Simulation summary

rutile GeO2 in P42/mnm (-0.5% biaxial strain in the (001) plane) was studied in PBE, where its E_strained − E_unstrained equals 0.612 meV per atom and its mean in-plane stress σ∥ (positive = tensile) equals -1.707 GPa.